r2SCAN meta-GGA predicts that rhombohedral HfHgN2 [R-3m] has a density of 11.30 g/cm³, a mean distance to the nearest neighbour of 2.086 Å, a lattice constant a of 3.333 Å, a lattice constant c of 18.66 Å and a mean distance from the Hg site to its 2 nearest neighbours of 2.048 Å.